Calculated properties

antimony interstitial in amorphous Al2O3, q = -1, midgap Fermi level, mean over the most stable site in each supercell by DD-PBE0 on r²SCAN geometries (remark: not checked against measurements; a learned potential made the glass) → solution energy relative to a free Sb atom 2.07 eV